Compound, Symmetry, Case, Functional, Result
FeRh5Ga4, P4/mmm, "(110) slab, d_slab = 4.2 Å", HSEsol, work function φ 4.7 eV
SnCo3Ge2, P6/mmm, "neutral tin monovacancy (V_Sn), 36-site supercell", r2SCAN meta-GGA, DOS within ~0.4 eV of EF 0.564 states/eV per atom; spin polarization ratio near the Fermi energy -19.39 %; net magnetic moment of the simulation cell (spin only) 3.639 μ_B; largest single-site spin moment (m_max) 0.883 μ_B
Sc4RuPd3, P4/mmm, "(110) slab, d_slab = 6.8 Å", r2SCAN meta-GGA, work function φ 3.9 eV
La2Pt3AgGe4, P-4m2, "neutral Ge-on-Pt antisite (5-fold site), 30-atom cell, from the pure elements", MACE-MPA-0 (machine-learned potential), E_f 1.6 eV
VCoPt2, P4/mmm, "substitutional iron on the cobalt site (Fe_Co), 1-in-8 replacement", PBEsol+DMFT, largest lasting magnetic moment of any d shell in the paramagnetic regime 1.082 μ_B; largest unscreened (instantaneous) d-shell local moment 2.095 μ_B
BaAgAsTe3, P21/m, "(110) slab, d_slab = 7.8 Å", r2SCAN meta-GGA, calculated minimum direct band gap 1.059 eV
Sc4PdAg3, P4/mmm, "(110) slab, d_slab = 11.8 Å", PET-OMat-S (machine-learned potential), surface energy 1.0 J/m²
Pr2NBi, P4/nmm, "(100) slab, d_slab = 4.6 Å", PBEsol+SOC, DOS within ~0.2 eV of EF 3.478 states/eV per atom; largest single-site spin moment (m_max) 1.883 μ_B; maximum absolute site-resolved orbital moment m_orb 1.563 μ_B
AgTaO3, R-3c, "neutral tantalum monovacancy (V_Ta), 40-site supercell", DFT (PBEsol), net magnetic moment of the simulation cell (spin only) 0.999 μ_B; largest single-site spin moment (m_max) 0.312 μ_B
Ba2PtGa, R3m, "(11-20) surface, 9.0 Å film", MVS, work function φ 2.5 eV
PdCu, R-3m, "(10-10) surface, 9.3 Å film", MACE-MPA-0 (machine-learned potential), surface energy 1.5 J/m²
NaLi2Rh3S6, R-3, -, r2SCAN+rVV10, harmonic average of the effective mass of holes over crystal directions 1.318 m0